Computed values

Q: What does TASK on r²SCAN geometries give for Bi-doped 4H-SiC (P6₃mc, 3.0×10²¹ cm⁻³, 6.25% of C sites substituted) (periodic neutral impurity centers of 3m symmetry, hexagonal site with a first shell of 4 Si, pristine r2SCAN lattice vectors, non-SOC calculation) (remark: not checked against measurements; another form is close in energy, and other methods may prefer it; the valence band edge is ill-defined)?
A: The calculated mean energy of the lowest majority-spin impurity band in the gap (above the valence band edge) is 0.33 eV, the calculated bottom of the lowest majority-spin impurity band in the gap (above the valence band edge) is -0.04 eV, the calculated top of the lowest majority-spin impurity band in the gap (above the valence band edge) is 0.86 eV, the filling of the lowest majority-spin dopant-induced band inside the gap is 100 %, the share on Bi of the lowest majority-spin impurity band in the gap is 31 % and the share on Bi's neighbors of the lowest majority-spin impurity band in the gap is 17 %.

Task: estimate the HSE06 on r²SCAN geometries result for SnO2 (P42/mnm) with Mo on 4.17% of the Sn sites (1.1×10²¹ cm⁻³) (periodic array of neutral dopants, at the undoped r2SCAN lattice, no spin-orbit coupling) (remark: not checked against measurements).
Answer: calculated mean energy of the lowest majority-spin impurity band in the gap (above the valence band edge) 1.34 eV, calculated bottom of the lowest majority-spin impurity band in the gap (above the valence band edge) 1.34 eV, calculated top of the lowest majority-spin impurity band in the gap (above the valence band edge) 1.35 eV, filling of the lowest majority-spin dopant-induced band inside the gap 100 %, share on Mo of the lowest majority-spin impurity band in the gap 75 % and share on Mo's neighbors of the lowest majority-spin impurity band in the gap 9 %